crystal	space group	system	method	remark	result
SrCaS₂	R3̄m, no. 166	-	MN15-L	-	directionally averaged hole effective mass (harmonic mean) 0.594 mₑ
SrLu₂Se₄	Fd3̄m, no. 227	-	GGA-PBEsol	without LO-TO splitting	highest optical phonon frequency at Γ 196 cm^-1
TaV₂C₂	R3̄m, no. 166	-	LDA	-	mean atomic volume 11 Å³/atom
MgZn2S2Se	I-4m2	-	GGA-PBEsol	-	effective mass of electrons 0.17 mₑ
AlW4	I4/m	-	SG4	-	average DOS within approximately ±0.2 eV of the Fermi level 0.481 states/eV per atom
NiWTe	P3m1, no. 156	-	BEEF-vdW	-	Θ_D (elastic) 223.8 K
CoNiCu₄	P2/m, no. 10	-	LDA	doubtful: it includes the strain energy of another functional's geometry	energy of mixing ΔE_mix (reference states: NiCu₂ and CoCu₂, both in space group P3̄m1) 13.55 meV atom⁻¹
K₄Au₄Se₂TeS	Imm2, no. 44	-	GGA-PBEsol	-	effective mass of electrons 0.41 mₑ
GaBAsSb	Cc, no. 9	-	HSE	-	calculated band gap E_g 0.8 eV
Ti₆Ga₂N	P3̄m1, no. 164	-	r²SCAN+D3(BJ)-ATM	-	mean atomic volume 15 Å³/atom
Ga₅PBi₂Sb₂	R3m, no. 160	-	GGA-PBEsol	-	mean atomic volume 28 Å³/atom
PdNiAs	P6̄2m, no. 189	-	MACE-MPA-0 (machine-learned potential)	-	min. optical phonon freq. at Γ (imag. as negative) 67.68 cm^-1
LaAuInGe₂	I4̄m2, no. 119	in the unit cell of LaAuAgGe₂	r²SCAN-L	-	average DOS within approximately ±0.2 eV of the Fermi level 0.467 states/eV per atom
LaRuIrB₂	I4̄m2, no. 119	-	PBEsol+DMFT	-	largest screened d-shell local moment in the paramagnetic phase 0.000 μB; largest instantaneous d-shell moment m_inst 1.480 μB; quasiparticle mass enhancement 1.032
GeSi4C4Sn	P3m1	-	optB88-vdW	-	calculated band gap E_g 0.0 eV
NaScCuAgCl₆	R3, no. 146	-	HSEsol+SOC	-	Θ_D (elastic) 215.2 K